We ran r²SCAN on r²SCAN+rVV10 geometries on a C atom (in C5HF6O2; bonded to O and 2 C; one of 2 alike) of reacted hexafluoroacetylacetone (enol) (split into C5HF6O2 (on Y) and H (on O)) on fluorinated (111)-oriented bixbyite Y2O3 surface with 3.1 μ-F per nm² (adsorbate coverage of 0.52 per nm²) (remark: other products may be lower) and found that its Bader charge of C (ground state) is 0.74 e. When cleavage of SiH3Cl* into SiH3* + Cl* on a TaSi2(10-12) slab terminated by Si and pre-covered by 3.9 N(CH3)2 per nm² (periodic surface cell of 1.53 square nanometres) is calculated with harmonic transition-state theory on r²SCAN+rVV10//rev-vdW-DF2 (remark: the same calculation in rev-vdW-DF2 missed its lab check on clean surfaces' barriers; the layer rearranges into a higher form than its reference, and a lower one may exist), the log10 of the reaction probability per collision from the gas (300 °C, if the layer doesn't block it) is -10.2. We ran RPBE//rev-vdW-DF2 on scission of SiCl3OH* into SiCl3* and OH* on Si-terminated WSi2 (112) in its tetragonal form, precovered with 12.9 O atoms per nm² (periodic surface cell of 1.24 square nanometres) (remark: the surface itself rearranges; may include a further rebuilding of the surface; only an estimate, as no saddle converged; it binds differently on the clean surface; the clean surface's value is doubtful) and found that its energy of the transition state less that on the clean surface, both relative to the gas is 0.86 eV. We ran PBEsol on HSE06 geometries on a B-for-Ga substitution next to a Fe-for-Ga substitution (B_{Ga}–Fe_{Ga}) in hexagonal GaN (q = 0, S = 5/2, approximately C1 symmetry) and found that its net spin on all the B atoms is 0.01 electrons, its net spin on all the Fe atoms is 3.83 electrons, its net spin on all the Ga atoms is 0.16 electrons and its net spin on all the N atoms is 0.99 electrons.